We ran LAK ΔSCF on r²SCAN geometries on an In atom (with a share of the trapped electrons; neighbours O at 2.19 and 2.21 Å; nearest metal Zn at 3.09 Å; 3.0 Å from the defect) at interstitial H (charge -1; as a hydroxyl; nearest metals Ga at 2.6 Å, Zn at 2.6 Å, Ga at 2.7 Å, Zn at 2.7 Å and In at 3.0 Å) in amorphous InGaZnO4 (cooled at 270 K/ps) (remark: not checked against measurements; a learned potential made the glass; it may ionize in a larger cell; metals trap two of the electrons, and in HSE06 such forms are almost never as stable as charge +1; includes a lasting rearrangement of the glass; without the cell's charged background, about 0.2 eV higher per unit of positive charge) and found that its ΔBE(In 3d) relative to the In mean in the defect-free film is -0.76 eV.

When an In atom (with a share of the trapped electrons; neighbours O at 2.11, 2.15, 2.17 and 2.31 Å; nearest metal In at 2.97 Å; 2.84 Å from the defect) at interstitial H (charge -1; as a hydroxyl; nearest metals In at 2.4 Å, Zn at 2.6 Å, In at 2.8 Å, In at 2.8 Å and In at 3.1 Å) in amorphous oxide with a metal composition of In:Ga:Zn = 4:1:1 is calculated with r²SCAN ΔSCF (remark: not checked against measurements; a learned potential made the glass; metals trap two of the electrons, and in HSE06 such forms are almost never as stable as charge +1; includes a lasting rearrangement of the glass; without the cell's charged background, about 0.2 eV higher per unit of positive charge), the ΔBE(In 3d) relative to the In mean in the defect-free film is -0.38 eV.

We ran r²SCAN ΔSCF on an In atom (with a share of the trapped electrons; neighbours O at 2.18, 2.20, 2.25 and 2.29 Å; nearest metal In at 2.93 Å; 4.2 Å from the defect) at interstitial H (charge -1; as a hydroxyl; nearest metals In at 2.6 Å, In at 2.7 Å, In at 3.0 Å, In at 3.2 Å and In at 3.2 Å) in amorphous form of In$_2$O$_3$ (remark: not checked against measurements; a learned potential made the glass; it may ionize in a larger cell; metals trap two of the electrons, and in HSE06 such forms are almost never as stable as charge +1; includes a lasting rearrangement of the glass; without the cell's charged background, about 0.2 eV higher per unit of positive charge) and found that its ΔBE(In 3d) relative to the In mean in the defect-free film is -0.24 eV.

We ran HSE06 ΔSCF on r²SCAN geometries on an In atom (neighbours O at 2.07, 2.12, 2.18 and 2.19 Å; H at 1.78 Å; nearest metal Zn at 3.20 Å; 1.78 Å from the defect) at interstitial H (charge -1; as H on metal; nearest metals In at 1.8 Å, Zn at 1.8 Å, Ga at 2.8 Å, In at 2.9 Å and Zn at 3.0 Å) in amorphous oxide with a metal composition of In:Ga:Zn = 4:2:3 (remark: not checked against measurements; a learned potential made the glass; usually not the lowest form at this charge; without the cell's charged background, about 0.2 eV higher per unit of positive charge) and found that its ΔBE(In 3d) relative to the In mean in the defect-free film is -0.04 eV.

We ran HSE06 ΔSCF on an In atom (bonded to 3 O at 2.11 to 2.21 Å and 1 Ga at 2.71 Å; 1.6 Å from the defect's centre; 1.0 Å into the amorphous In3GaZn2O8 from the interface) at an O vacancy (charge 0; 0.1 Å into the amorphous In3GaZn2O8 from the interface) in a stack of Al$_2$O$_3$ on In$_3$GaZn$_2$O$_8$ (both amorphous) (remark: atoms' shifts narrowly missed their lab check; one small model of the interface; not converged with the cell's size) and found that its In 3d core-level shift with respect to the mean binding energy in the interior of a-In$_3$GaZn$_2$O$_8$ without the defect is 0.19 eV.

When an In atom (with a share of the trapped electrons; neighbours O at 2.11, 2.14, 2.26 and 2.46 Å; nearest metal In at 2.83 Å; 1.69 Å from the defect) at an O vacancy holding one H (charge -1; as H on metal; the missing O was bonded to 3 In and 1 Zn; nearest metals In at 1.7 Å, In at 2.3 Å, In at 2.5 Å, In at 2.5 Å and Zn at 3.5 Å) in amorphous indium-zinc oxide (1:1 In:Zn) is calculated with HSE06 ΔSCF on r²SCAN geometries (remark: not checked against measurements; a learned potential made the glass; it may ionize in a larger cell; metals trap two of the electrons, and in HSE06 such forms are almost never as stable as charge +1; without the cell's charged background, about 0.2 eV higher per unit of positive charge), the ΔBE(In 3d) relative to the In mean in the defect-free film is -0.70 eV.

We ran HSE06 ΔSCF on r²SCAN geometries on an In atom (with a share of the trapped electrons; neighbours O at 2.12, 2.25, 2.26 and 2.30 Å; nearest metal Zn at 2.90 Å; 2.6 Å from the defect) at interstitial H (charge -1; as a hydroxyl; nearest metals In at 2.6 Å, Zn at 2.6 Å, In at 2.6 Å, In at 2.6 Å and Zn at 2.7 Å) in amorphous oxide with a metal composition of In:Ga:Zn = 2:1:1 (remark: not checked against measurements; a learned potential made the glass; it may ionize in a larger cell; metals trap two of the electrons, and in HSE06 such forms are almost never as stable as charge +1; without the cell's charged background, about 0.2 eV higher per unit of positive charge) and found that its ΔBE(In 3d) relative to the In mean in the defect-free film is -0.94 eV.

When an In atom (neighbours O at 2.11, 2.13, 2.15, 2.29, 2.31 and 2.36 Å; nearest metal Ga at 3.02 Å; 2.77 Å from the defect) at interstitial H (charge +1; as a hydroxyl; nearest metals Zn at 2.4 Å, In at 2.7 Å, Ga at 2.8 Å, In at 2.8 Å and Zn at 3.0 Å) in amorphous In-Ga-Zn oxide (In:Ga:Zn = 5:1:3) is calculated with r²SCAN ΔSCF (remark: not checked against measurements; a learned potential made the glass; without the cell's charged background, about 0.2 eV higher per unit of positive charge), the ΔBE(In 3d) relative to the In mean in the defect-free film is 0.10 eV.

When an In atom (with a share of the trapped electrons; neighbours O at 2.07, 2.13, 2.17 and 2.34 Å; nearest metal Ga at 2.88 Å; 1.51 Å from the defect) at an O vacancy (charge 0; the missing O was bonded to 2 In and 1 Ga; nearest metals In at 1.5 Å, In at 1.8 Å, Ga at 1.9 Å, Ga at 3.5 Å and In at 3.6 Å) in amorphous In-Ga oxide (In:Ga = 2:1) is calculated with r²SCAN ΔSCF (remark: not checked against measurements; a learned potential made the glass), the ΔBE(In 3d) relative to the In mean in the defect-free film is -0.66 eV.

We ran LAK ΔSCF on r²SCAN geometries on an In atom (neighbours O at 2.05, 2.09 and 2.09 Å; H at 1.85 and 2.01 Å; nearest metal In at 3.36 Å; 1.66 Å from the defect) at an O vacancy holding two H (charge 0; as two H on metals; the missing O was bonded to 3 In; nearest metals In at 1.7 Å, In at 2.3 Å, In at 2.3 Å, In at 3.1 Å and In at 3.6 Å) in amorphous oxide with a metal composition of In:Ga:Zn = 10:1:1 (remark: not checked against measurements; a learned potential made the glass) and found that its ΔBE(In 3d) relative to the In mean in the defect-free film is 0.25 eV.

We ran r²SCAN ΔSCF on an In atom (neighbours O at 2.08, 2.08, 2.12 and 2.14 Å; H at 1.82 Å; nearest metal Zn at 3.28 Å; 1.82 Å from the defect) at an O vacancy holding one H (charge +1; as H on metal; the missing O was bonded to 3 In; nearest metals In at 2.1 Å, In at 2.1 Å, In at 2.1 Å, Ga at 3.5 Å and In at 3.8 Å) in amorphous oxide with a metal composition of In:Ga:Zn = 3:1:1 (remark: not checked against measurements; a learned potential made the glass; without the cell's charged background, about 0.2 eV higher per unit of positive charge) and found that its ΔBE(In 3d) relative to the In mean in the defect-free film is 0.29 eV.

When an In atom (with a share of the trapped electrons; neighbours O at 2.05, 2.10, 2.17 and 2.28 Å; nearest metal In at 2.76 Å; 2.39 Å from the defect) at an O vacancy holding one H (charge -1; as H on metal; the missing O was bonded to 1 In and 2 Zn; nearest metals Zn at 1.9 Å, Zn at 2.2 Å, In at 2.4 Å, In at 2.8 Å and Zn at 3.1 Å) in amorphous In-Ga-Zn oxide (In:Ga:Zn = 2:1:3) is calculated with r²SCAN ΔSCF (remark: not checked against measurements; a learned potential made the glass; it may ionize in a larger cell; metals trap two of the electrons, and in HSE06 such forms are almost never as stable as charge +1; without the cell's charged background, about 0.2 eV higher per unit of positive charge), the ΔBE(In 3d) relative to the In mean in the defect-free film is -0.33 eV.

We ran HSE06 ΔSCF on r²SCAN geometries on an In atom (neighbours O at 2.13, 2.18, 2.19, 2.21 and 2.34 Å; H at 2.01 Å; nearest metal Zn at 3.12 Å; 2.01 Å from the defect) at an O vacancy holding two H (charge 0; as two H on metals; the missing O was bonded to 3 In; nearest metals In at 2.0 Å, In at 2.4 Å, In at 2.5 Å, In at 2.6 Å and In at 3.1 Å) in amorphous oxide with a metal composition of In:Ga:Zn = 5:1:6 (remark: not checked against measurements; a learned potential made the glass; includes a lasting rearrangement of the glass) and found that its ΔBE(In 3d) relative to the In mean in the defect-free film is -0.19 eV.

When an In atom (with a share of the trapped electrons; neighbours O at 2.05, 2.10 and 2.15 Å; nearest metal In at 2.81 Å; 3.07 Å from the defect) at interstitial H (charge -1; as a hydroxyl; nearest metals In at 2.6 Å, In at 2.6 Å, Ga at 2.7 Å, Zn at 2.8 Å and In at 3.1 Å) in amorphous oxide with a metal composition of In:Ga:Zn = 3:1:2 is calculated with HSE06 ΔSCF on r²SCAN geometries (remark: not checked against measurements; a learned potential made the glass; it may ionize in a larger cell; metals trap two of the electrons, and in HSE06 such forms are almost never as stable as charge +1; without the cell's charged background, about 0.2 eV higher per unit of positive charge), the ΔBE(In 3d) relative to the In mean in the defect-free film is -0.65 eV.

When an In atom (with a share of the trapped electrons; neighbours O at 2.03, 2.18, 2.18 and 2.39 Å; nearest metal In at 2.83 Å; 1.65 Å from the defect) at an O vacancy (charge 0; the missing O was bonded to 3 In; nearest metals In at 1.6 Å, In at 2.0 Å, In at 2.3 Å, In at 3.6 Å and In at 3.6 Å) in amorphous In-Zn oxide (In:Zn = 2:1) is calculated with LAK ΔSCF on r²SCAN geometries (remark: not checked against measurements; a learned potential made the glass; it may ionize in a larger cell), the ΔBE(In 3d) relative to the In mean in the defect-free film is -0.59 eV.